Formula, Theory, Hirshfeld stockholder charge on the first product's platinum atom [e], Newly formed H–H bond length in the second product [Å], Second-product Mayer bond order for the new H-H bond
formation of Pt(CH2)(CH3)(CO)2 and H2 from Pt(CH3)2(CO)2 and a free H atom via gas-phase abstraction, ωB97X-D3(BJ), 0.25, 0.76, 1.00
gas-phase abstraction Pt(MeCp)(CH3)3 + H → Pt(cyclo[C(CH2)CHCHCHCH])(CH3)3 + H2, ωB97X-D3(BJ), 0.49, 0.76, 1.00